## stannite CuMn₂InSe₄, -2.25% biaxial strain in the (001) plane
r2SCAN+rVV10 results
mean atomic volume: 24 Å^3/atom

## ordered Ta₀.₂₅Nb₀.₇₅B (Cm)
r2SCAN+SOC results
mean atomic volume: 11 Å^3/atom